Simulation summary

* Hf₃S₄Se₂, bromine dopant on a sulfur site (Br(S)) (site 1 of 2) in a sheet, 8.33% Br: PBEsol (remark: doubtful) net spin moment of the cell 0.461 μB, largest spin moment on one atom 0.028 μB